Calculated properties

Compound & Symmetry & Case & Functional & Remark & Result \\
\hline
GeCl$_{2}$(NH$_{2}$)⁺ + NH$_{2}$ + 2e⁻ channel in electron ionization of gas-phase GeCl$_{2}$(NH$_{2}$)$_{2}$ & - & - & ωB97M-V//ωB97X-D3(BJ) & not checked against measurements & E$_{th}$ (thermochemical, 0 K) 11.28 eV \\
gas-phase dissociative ionization e⁻ + SiH2(NMe2)2 → SiH2(NMe2)⁺ + NMe2 + 2 e⁻ & - & - & CCSD(T)//ωB97X-D3(BJ) & not checked against measurements & E$_{th}$ (thermochemical, 0 K) 10.24 eV \\
gas-phase reaction TiCl$_{4}$ + N$_{2}$H$_{4}$ → Ti(NH$_{2}$NH)Cl$_{3}$ + HCl & - & - & r2SCAN-D4//ωB97X-D3(BJ) & the same calculation in ωB97M-V missed its lab check on transition metals' reaction enthalpies & molar reaction enthalpy Δ$_{r}$H at T = 298 K 3.7 kJ mol⁻¹ \\
isolated Cr⁰–Ga⁰ atom pair & - & lowest-lying state found, measured from the free-atom dissociation limit & scalar-relativistic MP2 & not checked against measurements & potential energy of interaction with the atoms 0.6 Å apart 651.2 eV; potential energy of interaction with the atoms 0.7 Å apart 381.1 eV; potential energy of interaction with the atoms 0.8 Å apart 236.5 eV; potential energy of interaction with the atoms 0.9 Å apart 149.8 eV; potential energy of interaction with the atoms 1 Å apart 93.84 eV; potential energy of interaction with the atoms 1.1 Å apart 59.25 eV \\
gaseous MoMeF & - & name: fluoro(methyl)molybdenum & ωB97X-D3(BJ) & - & r(Mo-C) 2.096 Å; r(Mo-F) 1.884 Å; θ_C-Mo-F 124 deg \\
baddeleyite (zirconium oxide) & - & La$_\text{Zr}$ defect, charge +2, spin 3/2, about C1 symmetry, nucleus: Zr with 7 O at 2.03 to 2.33 Å, 5.72 Å from the atom with the most spin & DD-PBE0 on HSE06 geometries & a lower, rearranged state exists & quadrupole interaction constant eQV_zz/h for zirconium-91 25.6 MHz; spin density integrated over the atom's Voronoi cell 0.006 electrons \\
orthorhombic Hf$_{0.5}$Zr$_{0.5}$O$_{2}$ slab between the (111) surfaces of two TiN electrodes, with a further 5.6 O atoms per square nanometre & - & Ti atom (bonded to 7 O at 2.08 to 2.23 Å and 1 Zr at 2.62 Å; 3.1 Å from the defect's centre; 2.5 Å into the orthorhombic Hf0.5Zr0.5O2 from the electrode's outer plane that the polarization points towards) at Al on N's site (in the electrode's outer plane that the polarization points towards) in a stack & r2SCAN ΔSCF & atoms' shifts narrowly missed their lab check; one small model of the interface; the oxide has a head-to-head domain wall; includes a wider rearrangement of the stack; atoms move off their sites & Ti 2p3/2 CEBE (zero at E$_{F}$, scale calibrated to one measured line) 454.64 eV; Ti 2p core-level shift relative to the mean binding energy inside the defect-free electrode -0.51 eV \\
the gas-phase dissociative ionization e⁻ + ReMe3 → ReMe2 + CH3⁺ + 2 e⁻ & - & - & ωB97M-V//ωB97X-D3(BJ) & not checked against measurements & E$_{th}$ (thermochemical, 0 K) 12.27 eV \\
sapphire (aluminium oxide) & - & nearest-neighbor Ga$_\text{Al}$–H$_\text{i}$ pair, charge -1, atom: Al with 1 H at 1.75 Å and 6 O at 1.87 to 2.09 Å, 1.8 Å from the defect & HSE06 ΔSCF on r2SCAN geometries & such values missed their lab check, which had only other elements & Al 2p core-level shift relative to the perfect crystal -0.30 eV \\
indium gallium zinc oxide & P2/m & Ga$_\text{i}$ defect, ordered cation arrangement, net magnetization 0 μB (q = +3), 1 μB (q = +2), local-minimum rather than ground-state structure for q = +3 & DFT (r2SCAN) & the same atoms are lower as another defect; one charge is never the lowest (negative U); such values missed their lab check & Franck–Condon shift d$_{FC}$ in charge state +3, from the geometry of charge state +2 0.83 eV; Huang–Rhys factor in charge state +3, starting from the geometry of charge state +2 22; ħΩ (charge +3, +3/+2 configuration coordinate) 31 meV; ħΩ (charge +2, +3/+2 configuration coordinate) 26 meV; luminescence band width at 0 K for capture of a hole by the defect with charge +2 0.47 eV \\
the Σ51 (551)[1-10] symmetric tilt grain boundary in fcc Au & - & - & DFT (r2SCAN) & this method missed its lab check; a lower structure may exist & grain boundary energy (γ$_{gb}$) 0.322 J/m^2; excess volume per unit interface area 0.27 Å \\
MoSi2 & I4/mmm & Ag migration by the vacancy mechanism, on Mo's site, paired with a vacancy of Mo & DFT (r2SCAN) & not checked against measurements; an upper bound; activation energies built on it missed their lab check & E$_{m}$ in the (001) plane 6.45 eV; E$_{m}$ (3D), upper bound 7.56 eV \\
Ir(CH3CH(CH2)CH3)(CO)3 adsorbed on Al/Ir-terminated IrAl(110) & - & - & optB88-vdW//rev-vdW-DF2 & the same calculation in rev-vdW-DF2 missed its lab check & ΔE$_{form}$ (ref. Ir(s), CH$_{4}$(g), H$_{2}$O(g), H$_{2}$(g)) 5.63 eV \\
gas-phase dissociation PPhCl2 → PCl2 + Ph & - & - & PBE0-D3(BJ)//ωB97X-D3(BJ) & not checked against measurements & bond cleavage energy at 0 K 3.30 eV \\
amorphous TiO$_{2}$ surface with an OH density of 4.1 nm⁻² & - & HfCl4 adsorbed on a full inhibitor layer of acetylacetone (enol) (bound by Hacac + OH* → C5H7O2* + H2O; 2.0 per nm²), less one molecule per cell,, surface cell area 1.46 nm² & ωB97M-V//r2SCAN+rVV10 & not checked against measurements; a better pose may have been missed; one patch of a glass that a learned potential made & adsorption energy of the intact molecule, negative when bound -1.90 eV \\
aqueous [RhCl5(H2O)]²⁻ & - & octahedral, singlet & B3LYP-D4/C-PCM with 12 explicit outer waters & - & mean Rh–Cl bond distance 2.388 Å; Rh–water bond distance (avg.) 2.126 Å; number of hydrogen bonds donated to outer-sphere water molecules 2; count of accepted hydrogen bonds from outer-sphere water 9 \\
hydrogenated amorphous silicon carbonitride (SiCN:H) with 39% H (modelled as Si36N22C28H54) & - & reaction Si-C + HBr → Si-Br + H-C of one molecule with one Si-C bond, at one 1.92 Å bond picked for a low transition state, with the attacked Si bonded to 2 N and 2 C, and the leaving C to 1 H and 3 Si at angles of 93°, 102° and 146° to the bond & r2SCAN+rVV10 & not checked against measurements; the glass is a bond-switching model & encounter complex energy relative to the infinitely separated molecule and glass -0.52 eV \\
free-standing HfO$_{2}$(111) (rhombohedral R3 parent phase, thickness of 5 cation layers) & - & indexed on a 5.1 × 5.1 × 5.1 Å cell, with 2 H2O taken up on each face per 44 Å² cell, faces named by its polarization as cut & LDA on r2SCAN+rVV10 geometries & the same calculation in r2SCAN+rVV10 missed its lab check; the film left that phase as it relaxed, and what it became depends on the search; rough, as the bare film leaves this phase & average adsorption energy E$_{ads}$ per H$_{2}$O molecule, referenced to the clean slab (negative if favourable) -1.632 eV \\
[Cu(C$_{6}$H$_{6}$O$_{7}$)(H$_{2}$O)$_{3}$](aq) & - & octahedral, doublet, ligand bound by 1 alcohol OH and 2 carboxyl O, protonated at carboxyl O and coordinated alcohol O; ligand, in any protonation state: citrate & B3LYP-D4/C-PCM with 12 explicit outer waters & - & mean copper–carboxyl oxygen bond length 1.988 Å; mean bond length from Cu to the ligand's alcohol OH 2.379 Å; Cu–water bond distance (avg.) 2.141 Å; number of hydrogen bonds donated to outer-sphere water molecules 6; count of accepted hydrogen bonds from outer-sphere water 9 \\
Pt(CH$_{3}$) adsorbate on PtSi(011) with Si termination, indexed with axes b < a < c & - & - & rev-vdW-DF2 & this method missed its lab check & formation energy with Pt(s), CH$_{4}$(g) and H$_{2}$(g) as reference states 0.47 eV \\
SnF⁺ + I + 2e⁻ channel in electron ionization of gaseous SnFI & - & - & PBE0-D3(BJ)//ωB97X-D3(BJ) & not checked against measurements & E$_{th}$ (thermochemical, 0 K) 10.13 eV \\
the gas-phase dissociative electron attachment e⁻ + GeHF3 → GeF3 + H⁻ & - & - & B2GP-PLYP-D3(BJ)//ωB97X-D3(BJ) & not checked against measurements & E$_{th}$ (thermochemical, 0 K) 3.07 eV \\
Hf(NEtMe)4 adsorbed on hydroxylated bixbyite Y2O3(111), with 3.1 bridging OH per nm² & - & molecular adsorbate, areal density 0.52 nm⁻² & ωB97M-V//r2SCAN+rVV10 & not checked against measurements; at best metastable, as a reacted form is lower in r2SCAN+rVV10; a bond of the surface opens & E$_{ad}$ (negative values indicate attraction to the surface) -2.37 eV \\
rocksalt ZnO & - & stress-free, space group Fm-3m, pseudocubic axes a ≤ b ≤ c, single domain at 0 K and fixed strain & DFT (LDA) & not checked against measurements & effective dielectric constant along the c axis over a ±1 MV/cm field range 24.1; induced dipole moment per unit volume along c in a 1 MV/cm field 2.04 μC/cm²; volumetric capacitive energy density at 1 MV cm⁻¹ along c 1.02 J/cm³ \\